Simulation summary

fluorite-type PtSn2, (311) face, 5.8 Å thick film
functional: GGA-PBEsol
remark: doubtful
WF: 4.49 eV